First-principles data

We ran HSE06 on a Mn$_{Rh}^{×}$ center (8-fold site) in Ti$_2$MnRh$_2$CuGa$_2$ [P$\bar{4}$m2] (32-atom cell, from the pure elements) (remark: doubtful: it includes the strain energy of another functional's geometry) and found that its defect formation energy is 3.31 eV. When a neutral Sb-on-Ca antisite (3-fold site) in Ca5SbP2 [I4/mcm] (32-atom cell, from the pure elements) is calculated with vdW-DF3-opt2 (remark: doubtful: it includes the strain energy of another functional's geometry), the defect formation energy is 1.81 eV. We ran rVV10 on a C$_{i}^{×}$ center in Nb$_2$CSe$_2$ [P$\bar{3}$m1] (35-atom cell, from the pure elements) and found that its defect formation energy is 3.27 eV. We ran rVV10 on a neutral Zr interstitial in Zr2Sn3Se10 [C2/m] (30-atom cell, from the pure elements) (remark: doubtful: it relaxed to a cell whose proportions differ from the given one's by over 8%) and found that its defect formation energy is -2.87 eV. When a V$_{Se}^{×}$ center (site 2 of 2) in Cd$_7$S$_4$Se$_2$Te [R3m] (42-atom cell, from the pure elements) is calculated with r2SCAN+rVV10 (remark: doubtful: it includes the strain energy of another functional's geometry), the defect formation energy is 3.18 eV. We ran r2SCAN on a V$_{O}^{×}$ center in Ra$_2$YMoO$_6$ [Fm$\bar{3}$m] (30-atom cell, from the pure elements) and found that its defect formation energy is 6.29 eV. When a Pd$_{Te}^{×}$ center (site 2 of 2) in La$_4$IrPdTe$_2$ [P2/m] (32-atom cell, from the pure elements) is calculated with PBEsol, the defect formation energy is 2.59 eV. When a neutral Si-on-Ga antisite in Y3NiGa3Si2 [P31m] (27-atom cell, from the pure elements) is calculated with r2SCAN+rVV10, the defect formation energy is 0.39 eV. We ran PBEsol on a neutral Ga vacancy (site 1 of 4) in Sc2TiGa9 [P4/mmm] (24-atom cell, from the pure elements) (remark: doubtful) and found that its defect formation energy is 0.53 eV. When a neutral Al-on-Ti antisite in TiMo5Al2 [P-4m2] (32-atom cell, from the pure elements) is calculated with N12 (remark: doubtful: it includes the strain energy of another functional's geometry), the defect formation energy is 1.00 eV. When a neutral Si vacancy (site 6 of 9) in SnGe2Si13 [Cm] (32-atom cell, from the pure elements) is calculated with N12 (remark: doubtful: it includes the strain energy of another functional's geometry), the defect formation energy is 1.94 eV. We ran r2SCAN+D3(BJ)-ATM on a S$_{Pt}^{×}$ center (next to 6 Se) in SnPt$_2$S$_2$Se$_4$ [P3m1] (36-atom cell, from the pure elements) (remark: doubtful: it includes the strain energy of another functional's geometry) and found that its defect formation energy is 2.37 eV. We ran vdW-DF-cx on a V$_{Se}^{×}$ center (site 2 of 2) in KBiSe$_2$ [R3m] (28-atom cell, from the pure elements) (remark: doubtful: it includes the strain energy of another functional's geometry) and found that its defect formation energy is 2.24 eV. We ran r2SCAN on a Mg$_{Al}^{×}$ center in Ca$_3$Mg$_2$Al [P2/m] (48-atom cell, from the pure elements) and found that its defect formation energy is 0.29 eV. When a neutral Pt vacancy in PtPd4Se8 [R-3m] (52-atom cell, from the pure elements) is calculated with PBEsol (remark: doubtful), the defect formation energy is -0.02 eV. When a Ba$_{i}^{×}$ center in Ba$_2$CaAu$_3$Sn$_4$ [P$\bar{4}$m2] (30-atom cell, from the pure elements) is calculated with r2SCAN, the defect formation energy is 0.92 eV. We ran vdW-DF2 on a V$_{Al}^{×}$ center (next to 1 P and 3 Sb) in InAl$_3$P$_3$Sb [R3m] (32-atom cell, from the pure elements) (remark: doubtful: it includes the strain energy of another functional's geometry) and found that its defect formation energy is 1.49 eV. When a V$_{Co}^{×}$ center in RuCo$_2$CuAl$_4$ [R$\bar{3}$m] (32-atom cell, from the pure elements) is calculated with SevenNet-l3i5 (machine-learned potential), the defect formation energy is 0.59 eV. When a V$_{O}^{×}$ center (next to 1 Bi and 1 Ta) in K$_4$Ta$_3$BiO$_{12}$ [Im$\bar{3}$m] (40-atom cell, from the pure elements) is calculated with r2SCAN, the defect formation energy is 1.80 eV. We ran PET-MAD-S 1.6 (machine-learned potential) on a V$_{Pd}^{×}$ center (site 3 of 6) in Pd$_{15}$CuIn$_4$ [P4/mmm] (40-atom cell, from the pure elements) and found that its defect formation energy is 1.20 eV. When a V$_{C}^{×}$ center (site 3 of 3) in Sn$_3$Si$_4$C$_3$ [P1] (30-atom cell, from the pure elements) is calculated with HSE06 (remark: doubtful: it includes the strain energy of another functional's geometry), the defect formation energy is 0.94 eV. We ran PBEsol on a neutral Ni-on-Pt antisite (site 2 of 2) in MnFePt2Ni12 [P4/mmm] (32-atom cell, from the pure elements) and found that its defect formation energy is 0.23 eV. When a neutral Mg-on-Ba antisite in BaSrMg2Si2 [P4mm] (24-atom cell, from the pure elements) is calculated with optPBE-vdW (remark: doubtful: it includes the strain energy of another functional's geometry), the defect formation energy is 1.60 eV. We ran r2SCAN+rVV10+SOC on a V$_{La}^{×}$ center in La$_2$Ag$_3$Cu$_2$ [C2/m] (28-atom cell, from the pure elements) (remark: doubtful: it includes the strain energy of another functional's geometry) and found that its defect formation energy is 2.70 eV.